Computed values

When the (010) surface of PtPd3Ni2Si3 [Amm2] (5.3 Å film) is calculated with PBEsol, the work function is 4.74 eV.
We ran PBE on the (100) surface of CoFe [Cmmm] (8.3 Å film) and found that its work function is 3.42 eV.
When a (11-20) film of NiAs (about 7 Å thick) is calculated with PBEsol, the work function is 4.97 eV.
We ran WC on the (111) surface of L12 PdCu3 [Pm-3m] (4.3 Å film) and found that its work function is 5.04 eV.
When the (001) monoclinic Mo4Nb3 surface [#12] (21.3 Å thick film) is calculated with LDA, the work function is 3.36 eV.
We ran PBEsol on the (010) monoclinic IrTiO4 surface [#14] (6.9 Å thick film) and found that its work function is 6.55 eV.
When the (001) surface of B20 NiSi [P213] (8.9 Å film) is calculated with PBE, the work function is 4.71 eV. When NiSi (Pnma) is measured, the work function is 4.84 eV.
We ran r²SCAN on the (11-20) hexagonal Al6ThLu surface [#187] (9.4 Å thick film) and found that its work function is 3.77 eV.
We ran PBE on the (100) tetragonal NiLaBN surface [#129] (3.8 Å thick film) and found that its work function is 2.75 eV.
We ran PBEsol on the (110) L10 PtCo surface (5.6 Å thick film) and found that its work function is 5.28 eV.
When the (001) Cu2Sb-type AlMnGe surface [#129] (17.5 Å thick film) is calculated with PBEsol, the work function is 4.65 eV.
When the (110) tetragonal CuAuTi2 surface [#99] (4.5 Å thick film) is calculated with PBEsol, the work function is 4.37 eV.
When the (0001) beta-MoSi2 surface [#180] (11.0 Å thick film) is calculated with r²SCAN, the work function is 4.12 eV. Experiment gives MoSi2 (I4/mmm) a work function of 4.5 eV (approximate mid-value of reported values).
When the (100) monoclinic CoRuSi2 surface [#4] (13.8 Å thick film) is calculated with PBE, the work function is 4.42 eV.
We ran PBE on the (100) orthorhombic Mg6SiSnGe surface [#44] (6.9 Å thick film) and found that its work function is 4.09 eV.
We ran optB86b-vdW on the (11-20) rhombohedral Bi surface [#166] (13.6 Å thick film) and found that its work function is 4.15 eV. Measurements on Bi (R-3m) find a work function of 4.22 eV (photoelectric).